r²SCAN predicts that an O atom (bonded to 3 In; 2.73 Å from the defect) at interstitial H (charge +1; as a hydroxyl; nearest metals Ga at 2.3 Å, In at 2.7 Å, In at 2.8 Å, Ga at 2.8 Å and In at 3.0 Å) in amorphous InGaZnO4 (remark: not checked against measurements; a learned potential made the glass; without the cell's charged background, about 0.2 eV higher per unit of positive charge; with the core hole its sign may differ) has an initial-state O 1s binding-energy shift (relative to its element's mean in the defect-free film) of 0.03 eV and an initial-state O 1s binding-energy shift (relative to the same atom without the defect) of 0.24 eV.